{"compound": "Al3PdCa3Ge2(10-10) surface", "space_group": "P-62m, hexagonal", "system": "slab thickness = 12.0 Å", "method": "DFT-HSE06", "electron work function [eV]": 3.02}